Simulation summary

1. α-cristobalite SiO2(101) slab with single (Q3) silanols at a coverage of 4.9 nm⁻², C atom (bonded to H, 2 C and Mg; one of 8 alike) of intact adsorbed Mg(EtCp)2, coverage 0.61 per nm²: r2SCAN on r2SCAN+rVV10 geometries Bader charge of C (ground state) -0.23 e, Bader charge of C (with the core hole, counting its charge) -1.30 e, adsorbate's gain of Bader electrons with the core hole (which overstates the charge transfer) 0.07, range of the initial-state C 1s shifts over the like atoms (highest less lowest) 0.27 eV
2. amorphous Al2O3 with 7.2 OH per nm², reaction Ru(tmm)(CO)3 → Ru(tmm)(CO)2* + CO (Ru(tmm)(CO)3 = tricarbonyl(trimethylenemethane)ruthenium) at a full inhibitor layer of acetylacetone (enol) (bound by Hacac + OH* → C5H7O2* + H2O; 3.6 per nm²), less one molecule per cell,, 1.11 nm² cell: r2SCAN+rVV10 (remark: an unconfirmed saddle; one patch of a glass that a learned potential made; the slab has a lower form) Bader charge of the reacting O atom at the transition state -1.35 e, Bader charge of the reacting Ru atom at the transition state 0.88 e, Bader charge of the reacting C atom at the transition state 1.18 e
3. water-solvated [Fe(C4H4O6)(H2O)3] complex, octahedral, quintet, ligand bound by 1 alcohol OH and 2 carboxyl O, protonated at alcohol O and coordinated alcohol O; ligand, in any protonation state: L-tartrate: B3LYP-D4/C-PCM with no outer waters shortest bond length from Fe to the ligand's carboxyl O 2.065 Å, longest bond length from Fe to the ligand's carboxyl O 2.122 Å, bond length from Fe to the ligand's alcohol OH 2.191 Å, bond length from Fe to water 2.168 Å
4. hexagonal Ru (space group P63/mmc), (0001) cleavage with P replacing Ru atoms at the fracture plane, 3.95 P per nm² or 1 per 4 primitive cells of the plane, neutral cell, cut between atomic planes 2.13 Å apart: r²SCAN (remark: not checked against measurements) change in the rigid work of separation per P atom (from the pure crystal's) -1.83 eV, peak traction (in rigid separation) 32.9 GPa, relative change in the peak traction (from the pure crystal's) -16.9 %
5. aqueous-phase scission of the germanium–oxygen bond in Ge(OH)3-OGe(OH)3 (a molecular model for GeO2) by HF, 3 further explicit waters, etchant at 1 mol/L, associative path: ωB97M-V/SMD//B3LYP-D4 (remark: this method missed its lab check) electronic energy of the reactant complex relative to the separated reactants -55.1 kJ/mol, electronic energy of the first transition state relative to the separated reactants (Ge-F forms) -38.8 kJ/mol, electronic energy of the first intermediate relative to the separated reactants (adduct) -60.3 kJ/mol, electronic energy of the second transition state relative to the separated reactants (H transfer) -55.0 kJ/mol, electronic energy of the second intermediate relative to the separated reactants (adduct) -61.9 kJ/mol, electronic energy of the third transition state relative to the separated reactants (Ge-O breaks) -54.9 kJ/mol
6. Si-N bond scission by aqueous NH3 in Si(NHSiH3)2F-NHSiH3 (a model cluster for Si3N4), 3 further explicit waters, etchant at 1 mol/L, associative path: r2SCAN-D4/SMD//B3LYP-D4 (remark: this method missed its lab check) Gibbs energy of the third intermediate relative to the separated reactants (adduct, 25 °C) 51.5 kJ/mol, Gibbs energy of the fourth transition state relative to the separated reactants (Si-N breaks, 25 °C) 63.3 kJ/mol, Gibbs energy of the product complex relative to the separated reactants (25 °C) -1.3 kJ/mol
7. perovskite BaTiO3 with 1 Ti for Ba and 1 Ba vacancy in 8 formula units, lowest arrangement found, stress-free, space group Pm, pseudocubic axes a ≤ b ≤ c, single domain at 0 K and fixed strain: r2SCAN+rVV10 with PBEsol's Born charges and ε∞ (remark: this method missed its lab check; the cell is polar, so this may be a frozen ferroelectric's response) permittivity between fields of ±1 MV/cm (along a) 59.7, polarization induced by 1 MV/cm (along a) 5.20 μC/cm², energy density stored at 1 MV/cm (along a) 2.04 J/cm³
8. amorphous HfO2 with 6.7 OH per nm², reaction OH* + nPrCOOH → C4H7O2* + H2O (nPrCOOH = butanoic acid), 1.19 nm² cell, gas at 10 Pa: transition-state theory on HSE06-D3(BJ)//r2SCAN+rVV10 (remark: r2SCAN+rVV10 missed its lab check on sticking probabilities; an upper limit; no saddle was found; one patch of a glass that a learned potential made; other bonds change too; with estimated vibrations) log10 of the net rate per site in s⁻¹, ignoring competing reactions (150 °C) 4.4, log10 of the net rate per site in s⁻¹, ignoring competing reactions (250 °C) 4.4, log10 of the net rate per site in s⁻¹, ignoring competing reactions (350 °C) 4.3, log10 of the net rate per site in s⁻¹, ignoring competing reactions (450 °C) 4.3
9. bare Si(100), with buckled dimers (p(2×2)), reaction BCl3 → BCl2* + Cl*, 1.18 nm² cell, gas at 10 Pa: transition-state theory on r2SCAN+rVV10 (remark: this method missed its lab check on sticking probabilities; no saddle was found; the product can fall back, so it assumes a further step that takes 1 s) log10 of the net rate per site in s⁻¹, ignoring competing reactions (150 °C) 4.4, log10 of the net rate per site in s⁻¹, ignoring competing reactions (250 °C) 4.3, log10 of the net rate per site in s⁻¹, ignoring competing reactions (350 °C) 4.3, log10 of the net rate per site in s⁻¹, ignoring competing reactions (450 °C) 3.7
10. shorted metal-ferroelectric-metal structure of Pca2_1 Hf0.5Zr0.5O2(111) with Ru(0001) as top and bottom electrodes, 6 cation planes thick, ordered alloy, at +1% biaxial strain, hcp Ru strained to fit the film, abrupt single-domain model, polarization counted from cubic fluorite: TASK on r2SCAN+rVV10 geometries (remark: the same calculation in HSE06 missed its lab check) electron barrier (interface that the polarization points away from) 2.20 eV, electron barrier (interface that the polarization points toward) 2.40 eV, hole barrier (interface that the polarization points away from) 3.08 eV, hole barrier (interface that the polarization points toward) 2.88 eV
11. cubic LaPd3S4 (space group Pm-3n), r2SCAN structure: PBEsol + Boltzmann transport with a constant mean free path (remark: not checked against measurements) transverse orbital magnetoresistance Δρ/ρ (averaged over three axes, with field times mean free path at 100 T nm) 2.9 %, transverse orbital magnetoresistance Δρ/ρ (averaged over three axes, with field times mean free path at 1000 T nm) 66 %, longitudinal orbital magnetoresistance Δρ/ρ (averaged over three axes, with field times mean free path at 100 T nm) 1.6 %, longitudinal orbital magnetoresistance Δρ/ρ (averaged over three axes, with field times mean free path at 1000 T nm) 19 %
12. an isolated pair of neutral Li and Cs atoms, lowest electronic state found, spin-unrestricted: scalar-relativistic r2SCAN expectation value of S² (0.1 Å apart) 0.00, expectation value of S² (0.125 Å apart) 2.01, expectation value of S² (0.15 Å apart) 2.00, expectation value of S² (0.2 Å apart) 2.00, expectation value of S² (0.25 Å apart) 2.00, expectation value of S² (0.3 Å apart) 2.00
13. In-Ga-Zn oxide (amorphous, 1:3:2 metal atomic ratio), In atom (bonded to 5 O at 2.05 to 2.28 Å), defect-free, quenched sample 1: r²SCAN (remark: such values missed their lab check, which had only other elements; a learned potential made the glass) quadrupole coupling C_Q of ¹¹⁵In -169 MHz, field-gradient asymmetry η 0.53
14. gas-phase reaction RuO4 + SiH(OSiH3)3 → RuO2(OSi(OSiH3)3)(OH), second reactant: a molecular model of a hydride; surface modeled: silica: r2SCAN-D4//ωB97X-D3(BJ) (remark: not checked against measurements) activation enthalpy at 298 K (from separated reactants, singlet path) 21.7 kJ/mol
15. ZrO2:Ga,Ta (6.25 and 6.25 cat%, respectively) in the monoclinic P21/c phase, stress-free, one quasi-random Zr28Ga2Ta2O64 cell: r2SCAN+rVV10 monoclinic angle 98.9 degrees, volume per cation site 34.68 Å³
16. O interstitial in an electrode/dielectric/electrode stack of (010)-oriented monoclinic HfO2 between Pt(111), 1.9 Å from the electrode's outer plane at interface 2, 9.4×10¹³ per cm²: HSE06 (remark: one site in one model; run without spin; only its sign was checked against measurements) shift of the electron barrier (positive if the effective work function rises) 0.23 eV
17. hexagonal LaRhSn (space group P-62m), r2SCAN structure: LAK product ρλ of resistivity and mean free path (constant mean free path, along a) 22.1 ×10⁻¹⁶ Ω m², product ρλ of resistivity and mean free path (constant mean free path, along c) 17.8 ×10⁻¹⁶ Ω m², product ρλ of resistivity and mean free path (constant mean free path, from the conductivity's mean over directions) 20.5 ×10⁻¹⁶ Ω m²
18. cubic Sc2O3 (space group Ia-3), interstitial Zn: r²SCAN Bader charge of the Zn atom (defect charge +2) 1.24 e, Bader charge of the Zn atom (defect charge 0) 0.36 e, Bader charge of the Zn atom (defect charge -2) -0.42 e
19. transition state of the gas-phase oxidative addition Rh(C2H4)2(acac) + H2O → RhH(C2H4)2(acac)(OH), singlet path; acac: acetylacetonate: ωB97X-D3(BJ) magnitude of the imaginary frequency 1409 cm-1, C-H distance (additional bond between the two reactants) 1.42 Å, C-H Mayer bond order (additional bond between the two reactants) 0.41, total Hirshfeld charge on the first reactant's atoms 0.13 e
20. wurtzite-structure AlN with 25% of its cation sites occupied by Cr, stress-free, one quasi-random Al36Cr12N48 cell: HSE06 longitudinal sound speed along c at open circuit 8.89 km/s
21. In-Ga-Zn oxide (amorphous, 1:1:2 metal atomic ratio), 8 non-hydroxyl O atoms (those within 4 Å of the defect) at interstitial H (charge +1; as a hydroxyl; nearest metals In at 2.5 Å, Zn at 2.5 Å, Zn at 2.5 Å, Ga at 2.9 Å and In at 3.2 Å): r²SCAN (remark: not checked against measurements; a learned potential made the glass; without the cell's charged background, about 0.2 eV higher per unit of positive charge) mean initial-state O 1s binding-energy shift (relative to the same atoms without the defect) 0.03 eV
22. Ar–Sr pair (neutral atoms, isolated), lowest electronic state found, positive if the Sr end is positive: scalar-relativistic r2SCAN dipole moment (3.25 Å apart) -2.10 D, dipole moment (3.5 Å apart) -1.65 D, dipole moment (3.75 Å apart) -1.22 D, dipole moment (4 Å apart) -0.85 D
23. aqueous cleavage of the Al-N bond of Al(OH)2(H2O)-NHAl(OH)2(H2O) (a cluster model of AlN) by H2O2 (keeping its O-O bond), 3 further explicit waters, etchant at 1 mol/L, a path on which the metal first binds the new group: DLPNO-CCSD(T)/CBS//B3LYP-D4 plus ωB97M-V/SMD solvation (remark: this method missed its lab check; the change with temperature is unreliable; the metal has fewer neighbors than in many solids, so may react far more easily than its film; the metal may hold too few waters; ωB97M-V's barriers on metals are below measured ones; forms with a further bridge, which can be much lower, were left out) log10 of the Eyring rate per bond in s⁻¹ (80 °C, 1 mol/L of etchant) 1.9
24. gas-phase reaction Hf(NMe2)4 + H2O → Hf(NMe2)3(OH) + HNMe2: ωB97M(2)//PBE0-D3(BJ) (remark: not checked against measurements) reaction enthalpy at 298 K -57.4 kJ/mol